At the LDA level, a sheet of SnSe shows a conduction band minimum below the vacuum level of 3.74 eV.
According to r²SCAN, a 2D form of arsenic trioxide has a conduction band minimum below the vacuum level of 1.59 eV.
At the rVV10 level, a 2D form of Bi<sub>2</sub>Al<sub>2</sub>As<sub>3</sub>Br<sub>3</sub> (remark: doubtful) shows a conduction band minimum below the vacuum level of 4.40 eV.
At the HSE06@PBE level, a 2D form of Ba<sub>3</sub>SnO<sub>4</sub> (+2% uniaxial strain along the shortest lattice vector) (remark: doubtful) shows a conduction band minimum below the vacuum level of 2.89 eV.
According to HSE, a 2D form of BiVBr<sub>6</sub> (+3% uniaxial strain along the shortest lattice vector) has a conduction band minimum below the vacuum level of 5.13 eV.
According to GGA-PBEsol, a sheet of AgBiPCl (+2% biaxial strain in its plane) (remark: doubtful) has a conduction band minimum below the vacuum level of 3.86 eV.
At the WC level, a sheet of Zr4SSe7 (-1.5% biaxial strain in its plane) shows a conduction band minimum below the vacuum level of 5.28 eV.
At the GGA-PBE level, a 2D form of platinum diselenide (-1.5% equibiaxial in-plane strain) shows a conduction band minimum below the vacuum level of 4.25 eV.
At the GGA-PBE level, a 2D form of vanadium pentoxide (-1.2% uniaxial strain along the shortest lattice vector) shows a conduction band minimum below the vacuum level of 6.68 eV.
According to HSE06@PBE, a 2D form of ordered MoS<sub>0.5</sub>Se<sub>1.5</sub> (remark: doubtful) has a conduction band minimum below the vacuum level of 3.28 eV.
According to PBEsol+U, a 2D form of manganese(II) fluoride has a conduction band minimum below the vacuum level of 3.25 eV.
At the MS2 level, a 2D form of SnSSe (remark: doubtful) shows a conduction band minimum below the vacuum level of 5.23 eV.
According to GGA-PBEsol, a 2D form of VSeTe has a conduction band minimum below the vacuum level of 5.18 eV.
According to HSE, a sheet of InGaSe2 (-0.75% biaxial strain in its plane) (remark: doubtful) has a conduction band minimum below the vacuum level of 4.13 eV.
According to PBE0@PBE, a sheet of BiSb3Te6 has a conduction band minimum below the vacuum level of 3.98 eV.
At the GGA-PBEsol level, a 2D form of ordered W<sub>0.5</sub>Mo<sub>0.5</sub>O<sub>3</sub> (+0.8% equibiaxial in-plane strain) (remark: doubtful) shows a conduction band minimum below the vacuum level of 6.75 eV.
At the rSCAN level, a 2D form of H<sub>3</sub>OCl shows a conduction band minimum below the vacuum level of 1.78 eV.
According to GGA-PBE, a 2D form of hafnium nitride bromide has a conduction band minimum below the vacuum level of 4.05 eV.
According to LDA, a sheet of InI has a conduction band minimum below the vacuum level of 3.13 eV.
According to r²SCAN, a 2D form of WSSe (+1.2% equibiaxial in-plane strain) (remark: doubtful) has a conduction band minimum below the vacuum level of 4.39 eV.
At the HSE06@PBE level, a 2D form of Hg<sub>3</sub>AsSe<sub>4</sub>I (remark: doubtful) shows a conduction band minimum below the vacuum level of 3.50 eV.
According to HSE, a 2D form of cadmium bromide (in the unit cell of CdCl<sub>2</sub>) has a conduction band minimum below the vacuum level of 3.10 eV.
According to rSCAN, a sheet of WTe2 has a conduction band minimum below the vacuum level of 3.79 eV.
According to r²SCAN, a sheet of Bi5SbSeTe8 has a conduction band minimum below the vacuum level of 4.48 eV.
According to HSE03, a 2D form of gallium phosphide has a conduction band minimum below the vacuum level of 3.71 eV.
At the GGA-PBEsol level, a sheet of GeS (+1.6% uniaxial strain in its plane, at right angles to a shortest lattice vector) shows a conduction band minimum below the vacuum level of 3.39 eV.
At the GGA-PBEsol level, a 2D form of CrGaS<sub>2</sub>Br<sub>2</sub> (remark: doubtful) shows a conduction band minimum below the vacuum level of 5.41 eV.
According to revPBE+SOC, a 2D form of indium monotelluride has a conduction band minimum below the vacuum level of 3.92 eV.
According to PBE+D3, a 2D form of arsenic triselenide (+1.6% equibiaxial in-plane strain) has a conduction band minimum below the vacuum level of 3.78 eV.
At the PBE0@PBE level, a 2D form of Ge<sub>2</sub>BiSb<sub>3</sub>Te<sub>8</sub> (+2.25% equibiaxial in-plane strain) (remark: doubtful) shows a conduction band minimum below the vacuum level of 4.15 eV.
According to GGA-PBEsol, a 2D form of Al<sub>6</sub>TeSe<sub>3</sub>S<sub>2</sub> (in the unit cell of Ga<sub>6</sub>TeSe<sub>3</sub>S<sub>2</sub>) (remark: doubtful) has a conduction band minimum below the vacuum level of 3.99 eV.
At the HSE06@PBE level, a sheet of SrBi2O4 (-0.75% biaxial strain in its plane) shows a conduction band minimum below the vacuum level of 1.77 eV.